Calculated properties

RbK₂FeF₆ [Fm-3m]; r2SCAN+U; calculated band gap: 3.88 eV